First-principles data

[DFT-PBEsol] BaPt2As (I-42d): average DOS within approximately ±0.2 eV of the Fermi level = 0.326 states/eV per atom
[DFT-HSE06] PdIr5 (P4/mmm): average DOS within approximately ±0.2 eV of the Fermi level = 0.776 states/eV per atom, Voigt–Reuss–Hill shear modulus = 196.0 GPa, VRH Young's modulus = 494.8 GPa, elastic tensor component C11 = 643.4 GPa, elastic tensor component C12 = 185.6 GPa, elastic tensor component C13 = 239.1 GPa